Task: estimate the rev-vdW-DF2//r²SCAN+rVV10 result for the reaction HBr(g) → Br(surface) + 1/2 H2(g) on Al(111) surface carrying 14.5 adsorbed bromine atoms per nm², with no termination before adsorption (surface area of 0.83 nm² per cell) (remark: r2SCAN+rVV10 missed its lab check; a rebuilt layer, which a real surface needn't reach).
Answer: mean reaction energy (from zero up to this coverage) -1.26 eV

Task: estimate the r²SCAN+rVV10 result for the reaction Mo(NtBu)2(NMe2)2 → Mo(NtBu)2(NMe2)* + NMe2* (Mo(NtBu)2(NMe2)2 = bis(tert-butylimido)bis(dimethylamido)molybdenum) at a full inhibitor layer of acetic acid (bound by AcOH → C2H3O2* + ½ H2; 5.6 per nm²), less one molecule per cell, on clean TiN (100) facet (A = 1.78 nm² per cell) (remark: not checked against measurements; a structure isn't fully relaxed; from a constrained structure, not a true saddle).
Answer: transition-state energy (relative to the separated reactants) 1.01 eV, activation barrier (from the adsorbed state) 2.14 eV and shift of the transition-state energy by the inhibitor (inhibited less uninhibited surface, each at its best site) 4.03 eV